{"compound": "Ba2RuPtGa6", "space_group": "R-3m", "method": "DFT (r2SCAN)", "n(Ba 5p) per atom summed over filled states": 5.9, "DOS-weighted average of E − EF over occupied Ba 5p states [eV]": -13.95, "n(Ru 4d) per atom summed over filled states": 7.6, "DOS-weighted average of E − EF over occupied Ru 4d states [eV]": -2.56, "n(Pt 5d) per atom summed over filled states": 9.0, "DOS-weighted average of E − EF over occupied Pt 5d states [eV]": -3.92}
{"compound": "PbNiCr2O8", "space_group": "P-3m1", "method": "r2SCAN+U", "n(Pb 6s) per atom summed over filled states": 1.9, "centre of gravity of the occupied Pb 6s states with respect to the top of the valence band [eV]": -5.18, "n(Pb 6p) per atom summed over filled states": 0.7, "centre of gravity of the occupied Pb 6p states with respect to the top of the valence band [eV]": -3.31, "n(Ni 3d) per atom summed over filled states": 8.1, "centre of gravity of the occupied Ni 3d states with respect to the top of the valence band [eV]": -2.26}
{"compound": "1T-TiTe2", "space_group": "P-3m1", "method": "r2SCAN+rVV10", "n(Ti 3d) per atom summed over filled states": 2.8, "DOS-weighted average of E − EF over occupied Ti 3d states [eV]": -2.39, "n(Te 5s) per atom summed over filled states": 1.8, "DOS-weighted average of E − EF over occupied Te 5s states [eV]": -11.24, "n(Te 5p) per atom summed over filled states": 4.4, "DOS-weighted average of E − EF over occupied Te 5p states [eV]": -2.85}
{"compound": "CaSbO2Cl", "space_group": "Cmcm", "method": "DFT (r2SCAN)", "n(Cl 3p) per atom summed over filled states": 5.7, "centre of gravity of the occupied Cl 3p states with respect to the top of the valence band [eV]": -2.69}
{"compound": "NH4CoBr3", "space_group": "P-1", "method": "r2SCAN+U+rVV10", "n(N 2p) per atom summed over filled states": 4.2, "centre of gravity of the occupied N 2p states with respect to the top of the valence band [eV]": -8.45, "n(H 1s) per atom summed over filled states": 0.5, "centre of gravity of the occupied H 1s states with respect to the top of the valence band [eV]": -8.45, "n(Co 3d) per atom summed over filled states": 7.3, "centre of gravity of the occupied Co 3d states with respect to the top of the valence band [eV]": -3.42}
{"compound": "Mg(XeF2)2(AsF6)2", "space_group": "Pbam", "method": "r2SCAN+rVV10", "n(As 4s) per atom summed over filled states": 0.6, "centre of gravity of the occupied As 4s states with respect to the top of the valence band [eV]": -9.60, "n(As 4p) per atom summed over filled states": 0.9, "centre of gravity of the occupied As 4p states with respect to the top of the valence band [eV]": -5.80, "n(Xe 5p) per atom summed over filled states": 4.6, "centre of gravity of the occupied Xe 5p states with respect to the top of the valence band [eV]": -1.85}
{"compound": "Ba6Bi2AsS", "space_group": "P2_1/c", "method": "r2SCAN+rVV10", "n(As 4s) per atom summed over filled states": 1.8, "DOS-weighted average of E − EF over occupied As 4s states [eV]": -9.82, "n(As 4p) per atom summed over filled states": 5.0, "DOS-weighted average of E − EF over occupied As 4p states [eV]": -1.91, "n(S 3p) per atom summed over filled states": 5.5, "DOS-weighted average of E − EF over occupied S 3p states [eV]": -3.82}
{"compound": "KPbSb", "space_group": "P6_3mc", "method": "r2SCAN+rVV10", "n(Sb 5s) per atom summed over filled states": 1.7, "centre of gravity of the occupied Sb 5s states with respect to the top of the valence band [eV]": -8.90, "n(Sb 5p) per atom summed over filled states": 3.7, "centre of gravity of the occupied Sb 5p states with respect to the top of the valence band [eV]": -2.08}